First-principles data

1. CuAg5, (010)-oriented film, thickness ≈ 8 Å, indexed as {11-20} in the underlying hexagonal cell, Zn substituted for the outermost Ag: DFT-r2SCAN workfunction 4.2 eV
2. Y2PtSi (space group P21/m), (001) surface, 7.3 Å film: DFT-r2SCAN (remark: doubtful) workfunction 2.5 eV
3. orthorhombic Zr2MgN3(0 0 1) slab (space group Pnma, No. 62), thickness t = 4.8 Å: DFT-PBEsol workfunction 3.1 eV
4. trigonal Ni2PdCo(11-20) slab (space group P3m1, No. 156), thickness t = 3.9 Å: DFT-HSE06 (remark: doubtful: the run may have ended in a false, metastable or unconverged electronic or spin state) workfunction 4.4 eV
5. Co4Fe3, (001)-oriented film, approximately 10 Å thick, {100} in cubic notation, with palladium replacing the outermost cobalt: vdW-DF-cx+SOC workfunction 5.0 eV
6. hexagonal IrScY(10-10) slab (space group P-62m, No. 189), thickness t = 6.1 Å: r²SCAN+SOC workfunction 3.0 eV
7. hexagonal Ga3IrY2(10-10) slab (space group P63/mmc, No. 194), thickness t = 9.4 Å: DFT-r2SCAN workfunction 3.1 eV
8. trigonal GaInNi4Zr2(10-10) slab (space group P-3m1, No. 164), thickness t = 7.2 Å: DFT-r2SCAN workfunction 3.8 eV
9. tetragonal CuAu2Sc3(1 0 1) slab (space group P4/mmm, No. 123), thickness t = 12.6 Å: DFT-HSE06 (remark: doubtful) workfunction 3.4 eV
10. tetragonal Ag4Au4Pt(0 0 1) slab (space group I4/mmm, No. 139), thickness t = 8.2 Å: DFT-r2SCAN workfunction 4.7 eV
11. orthorhombic FeRuSi(1 0 0) slab (space group Cmcm, No. 63), thickness t = 3.8 Å: rVV10+SOC workfunction 5.2 eV
12. strontium monogermanide, (001)-oriented film, ca. 10 Å thick, outermost strontium exchanged for calcium: DFT-r2SCAN (remark: doubtful) workfunction 3.5 eV